{"compound": "GaInSe2", "space_group": "I222", "method": "DFT (PBE)", "energy of formation [eV per atom]": -0.43}
{"compound": "TiW7", "space_group": "P2/m", "method": "SevenNet-0 (machine-learned potential)", "energy of formation [eV per atom]": -0.10}
{"compound": "AuCu2NiSn2", "space_group": "I4mm", "method": "DFT (PBEsol)", "energy of formation [eV per atom]": -0.12}
{"compound": "MgTiH3", "space_group": "Cmcm", "method": "AM05", "remark": "doubtful: it includes the strain energy of another functional's geometry", "energy of formation [eV per atom]": -0.24}
{"compound": "C2Mn2Tm", "space_group": "Fddd", "method": "DFT (PBE)", "energy of formation [eV per atom]": -0.30}
{"compound": "Fe2HgSb4Zn", "space_group": "P-3m1", "method": "MACE-MPA-0 (machine-learned potential)", "energy of formation [eV per atom]": 0.08}
{"compound": "filled skutterudite CaOs4Sb12", "space_group": "Im-3", "method": "DFT (r2SCAN)", "energy of formation [eV per atom]": -0.17}
{"compound": "HfTiSiGe", "space_group": "Pm", "method": "DFT (PBEsol)", "energy of formation [eV per atom]": -0.75}